## TiN, Ti-vacancy-assisted migration of Ti-site Zn, path: the lowest for long-range travel
GGA-PBEsol results
remark: a rival form or path lies close; not checked against measurements
lowest principal component of the activation elastic dipole tensor, transition state minus the orientation average of the ground state (positive if the crystal expands): 4.6 eV
intermediate principal value of the saddle-point elastic dipole tensor relative to the orientation-averaged ground state (positive = expansive): 8.8 eV
highest principal value of the activation elastic dipole tensor (saddle point minus orientation-averaged ground state, positive for expansion): 23.2 eV

## β-phase Si3N4(0001) with surface group densities of 6.0 nm⁻² (NH2) and 6.0 nm⁻² (NH), reaction N-H* + ZrCl4 → N-ZrCl3* + HCl (first ligand exchange), 1.50 nm² slab cell
ωB97M-V//r2SCAN+rVV10 with a CCSD(T) cluster correction results
remark: r2SCAN+rVV10 missed its lab check on barriers; a higher saddle may lie on the way; other bonds change too
activation barrier relative to the adsorbed state: 0.90 eV
overall barrier height, largest energy difference between any state and a later, higher one, counting desorption: 1.11 eV

## a-SiOₓ (x = 1.5, Si44O66 model), reaction Si-O + HF → Si-F + H-O of one molecule with one Si-O bond, at one 1.65 Å bond picked for a low product, with the attacked Si bonded to 2 O and 2 Si, and the leaving O to 2 Si at an angle of 153° to the bond
PBE0-D3(BJ) on r2SCAN+rVV10 geometries results
remark: the same calculation in r2SCAN+rVV10 missed its lab check on reaction energies; the glass is a bond-switching model
ΔE_rxn (vs. free molecule + empty glass, negative = favourable): -0.54 eV

## an isolated pair of neutral Ne and Ni atoms, lowest electronic state found, relative to the separate atoms
scalar-relativistic PBE0 results
remark: not checked against measurements
interatomic potential at 0.15 Å: 9540.1 eV
interatomic potential at 0.2 Å: 5415.9 eV
interatomic potential at 0.25 Å: 3401.5 eV
interatomic potential at 0.3 Å: 2299.0 eV
interatomic potential at 0.35 Å: 1552.3 eV
interatomic potential at 0.4 Å: 1061.9 eV